1. hydroxyl-covered hexagonal La2O3(0001) bearing 10.0 OH groups per square nanometer, surface O atom (bonded to 4 La; 2.4 Å below the surface's top heavy atom; one of 5 alike): r2SCAN ΔSCF on r2SCAN+rVV10 geometries (remark: its lab check passed, but had no case like this; one of several forms of this termination; the surface is metastable, as it has a lower form; the substrate's O line converged slowly; a little less sure, as it converged slowly) O 1s binding energy shift relative to the substrate peak 0.08 eV, final-state relaxation term in BE(O 1s) − BE(substrate O 1s) 0.21 eV
2. clean Ir(111), O atom (in C6H5CoO; bonded to C) of the adsorbed product of the step CoCp(CO)2 → Co(C5H5)(CO)* + CO*, θ = 0.98 nm⁻²: PBEsol ΔSCF on r2SCAN+rVV10 geometries (remark: not checked against measurements; the product may have lower forms) core-level O 1s binding-energy shift (relative to O bonded to C in gaseous CoCp(CO)2, after adding the adsorbate-free surface's work function) -2.44 eV
3. wurtzite ZnO (space group P63mc), Al on Zn's site next to a vacancy of Zn, charge -1, atom: O with 3 Zn at 1.88 to 1.89 Å, 2.2 Å from the defect: r2SCAN ΔSCF (remark: such values missed their lab check) O 1s core-level binding energy shift from the defect-free crystal -1.51 eV, initial-state term of ΔE_B(O 1s) (defective minus perfect crystal) -1.56 eV, ΔE_B(O 1s) due to final-state effects (vs. the pristine host) 0.05 eV
4. melt-quenched amorphous InGaZnO4 (quench rate 270 K/ps), O atom (neighbours Zn at 1.98 Å (which has 6 O), Zn at 2.00 Å (4 O), In at 2.17 Å (5 O), In at 2.18 Å (6 O)), defect-free quenched configuration #7: r2SCAN ΔSCF (remark: not checked against measurements; a learned potential made the glass) E_B(O 1s) − ⟨E_B(O 1s, defect-free film)⟩ -0.01 eV
5. wurtzite AlN (space group P6_3mc), magnesium–oxygen complex (Mg_Al–O_N), charge 0, atom: O with 3 Al at 1.89 to 1.91 Å and 1 Mg at 2.08 Å, part of the defect: r2SCAN ΔSCF (remark: such values missed their lab check) ΔE_B(O 1s) relative to O_N (q = +1) -0.84 eV, initial-state component of the O 1s XPS chemical shift, referenced to oxygen substituting for nitrogen in the +1 charge state -1.00 eV, core-hole screening contribution to the O 1s binding-energy shift with respect to substitutional O_N with charge +1 0.16 eV
6. a-HfO2 and a-SiO2 between two TiN(001) electrodes (+1.7 O/nm²), O atom (bonded to 3 Hf at 2.01 to 2.36 Å; 2.8 Å from the defect's centre; 4.3 Å into the amorphous HfO2 from the electrode's outer plane) at C on O's site (2.1 Å into the amorphous HfO2 from the electrode's outer plane) in a stack: LAK ΔSCF on r2SCAN geometries (remark: atoms' shifts narrowly missed their lab check; one small model of the interface; includes a wider rearrangement of the stack) O 1s core-level shift relative to the same atom in the defect-free structure -0.38 eV
7. alpha-Ge, substitutional oxygen, at the measured lattice, charge 0, atom: O with 2 Ge at 1.85 Å, part of the defect: HSE06 ΔSCF on r2SCAN geometries (remark: such values missed their lab check; one k-point can split like atoms by about 0.3 eV) ΔE_B(O 1s) relative to O_i (q = 0) 0.12 eV
8. a-Al2O3/a-InGaZnO4 stack, O atom (bonded to 2 Al at 1.76 to 1.82 Å and 1 Ga at 1.96 Å; 0.9 Å into the amorphous Al2O3 from the interface) in a stack: PBEsol ΔSCF on HSE06 geometries (remark: atoms' shifts narrowly missed their lab check; one small model of the interface; the band offset between the layers probably has the wrong sign) O 1s chemical shift from the average binding energy in the bulk-like region of the amorphous InGaZnO4 -0.05 eV, initial-state contribution to the O 1s core-level shift relative to the mean line inside the amorphous InGaZnO4 -1.08 eV, core-hole screening contribution to the O 1s shift with respect to the average line in the interior of the amorphous InGaZnO4 1.03 eV
9. a-HfO2/a-SiO2 stack, O atom (bonded to 1 Si at 1.62 Å and 1 Hf at 1.97 Å with an angle of 132°; 2.4 Å from the defect's centre; 1.5 Å into the amorphous SiO2 from the interface) at interstitial H (charge -1; 2.3 Å into the amorphous SiO2 from the interface) in a stack: r2SCAN ΔSCF on HSE06 geometries (remark: atoms' shifts narrowly missed their lab check; one small model of the interface) O 1s core-level shift relative to the same atom in the defect-free structure -2.31 eV
10. alpha-quartz SiO2 (space group P3221), interstitial Pt, charge +2, atom: O with 2 Si at 1.69 Å and 1 Pt at 2.00 Å, 2.0 Å from the defect: r2SCAN ΔSCF (remark: such values missed their lab check) O 1s core-level binding energy shift from the defect-free crystal 3.41 eV, initial-state term of ΔE_B(O 1s) (defective minus perfect crystal) 4.07 eV, ΔE_B(O 1s) due to final-state effects (vs. the pristine host) -0.66 eV
11. (OH + H)/Si(100)-(2×1) (one pair per dimer, all OH on one side of the row), O atom (in a molecule with no bond to the surface; bonded to H and C; donating an H bond to O) of intact adsorbed HCOOH, θ = 0.85 nm⁻²: PBEsol ΔSCF on r2SCAN+rVV10 geometries (remark: not checked against measurements; at best metastable, as a reacted form is lower; less sure, as electrons probably drifted into a level that the hole pulls down) change in oxygen 1s binding energy from that of oxygen bonded to hydrogen and carbon in HCOOH vapor -2.48 eV
12. amorphous oxide of In and Ga in the atomic ratio 2:1, O atom (neighbours Ga at 1.86 Å (which has 4 O), Ga at 1.90 Å (5 O), In at 2.28 Å (6 O), In at 2.45 Å (6 O)), defect-free quenched configuration #2: r2SCAN ΔSCF (remark: not checked against measurements; a learned potential made the glass) E_B(O 1s) − ⟨E_B(O 1s, defect-free film)⟩ 0.42 eV